Computed values

Formula  Space group  Case  Theory  Remark  Result
ZrS2  P-3m1  1T polytype, in tension along [0001], other stresses relaxed  r2SCAN+rVV10  -  strain energy (at 1% tensile strain) 0.2 meV/atom; strain energy (at 2.5% tensile strain) 1.4 meV/atom; strain energy (at 5% tensile strain) 4.9 meV/atom; strain energy (at 7.5% tensile strain) 9.5 meV/atom; strain energy (at 8.8% tensile strain) 12.0 meV/atom; strain energy (at 10% tensile strain) 14.6 meV/atom
WS<sub>2</sub>  P6<sub>3</sub>/mmc  2H polytype, in tension along [10-10], other stresses relaxed  r2SCAN+rVV10  -  strain energy (at 30% tensile strain) 658.4 meV/atom
GaP  P6<sub>3</sub>mc  wurtzite structure, in tension along [0001], other stresses relaxed  r²SCAN  -  strain energy (at 1% tensile strain) 1.2 meV/atom; strain energy (at 2.5% tensile strain) 7.2 meV/atom; strain energy (at 5% tensile strain) 27.4 meV/atom; strain energy (at 7.5% tensile strain) 59.0 meV/atom; strain energy (at 10% tensile strain) 99.8 meV/atom; strain energy (at 12.5% tensile strain) 146.9 meV/atom
RhAl  Pm-3m  in shear on (110) along [1-11], other stresses relaxed  r²SCAN  -  strain energy (at 21% shear strain) 128.1 meV/atom; strain energy (at 24.5% shear strain) 166.5 meV/atom; strain energy (at 28% shear strain) 207.2 meV/atom; strain energy (at 31.5% shear strain) 248.4 meV/atom
BN  P6<sub>3</sub>mc  wurtzite structure, in shear on (0001) along [1-100], other stresses relaxed  r²SCAN  past the first instability in r2SCAN  strain energy (at 28% shear strain) 442.5 meV/atom; strain energy (at 31.5% shear strain) 536.0 meV/atom; strain energy (at 32.4% shear strain) 559.1 meV/atom
CoAl  Pm-3m  in biaxial tension in (111), equal strains in the plane, free along its normal  r²SCAN  run without spin, though a magnetic state lies lower at the highest stress  strain energy (at 24% biaxial strain) 1041.9 meV/atom
TiAl  P4/mmm  L10 structure, in biaxial tension in (001), equal strains in the plane, free along its normal  r²SCAN  run without spin, though a magnetic state lies lower at the highest stress  strain energy (at 0.8% biaxial strain) 1.3 meV/atom; strain energy (at 2% biaxial strain) 7.4 meV/atom; strain energy (at 4% biaxial strain) 26.6 meV/atom; strain energy (at 6% biaxial strain) 54.3 meV/atom
Si  P6<sub>3</sub>/mmc  hexagonal-diamond structure, in tension along [2-1-10], other stresses relaxed  r²SCAN  -  strain energy (at 1% tensile strain) 1.1 meV/atom; strain energy (at 2.5% tensile strain) 6.9 meV/atom; strain energy (at 5% tensile strain) 26.5 meV/atom; strain energy (at 7.5% tensile strain) 56.9 meV/atom; strain energy (at 10% tensile strain) 96.2 meV/atom; strain energy (at 12.5% tensile strain) 142.7 meV/atom